DFT results

Compound, Case, Method, Result
"Fe5 on S-deficient monolayer MoS2 (freestanding, one S vacancy per 16 top S sites)", energetically preferred 3D or upright adsorption geometry, r2SCAN+rVV10, "closest Fe···Fe contact within the cluster 2.30 Å; shortest distance to a surface S atom 2.24 Å; Bader charge transfer from the cluster to the support (positive when the cluster loses electrons) 1.56 e; μ_spin(cluster), Hirshfeld 14.3 μ_B; adhesion energy of the cluster to the support, without cluster relaxation energy (positive = attractive) 6.48 eV"
a 4-atom Fe cluster on Cu(100), lowest heaped or upright form, r2SCAN+rVV10, "closest Fe···Fe contact within the cluster 2.32 Å; shortest distance to a surface Cu atom 2.41 Å; Bader charge transfer from the cluster to the support (positive when the cluster loses electrons) 0.69 e; μ_spin(cluster), Hirshfeld 12.5 μ_B; adhesion energy of the cluster to the support, without cluster relaxation energy (positive = attractive) 7.23 eV"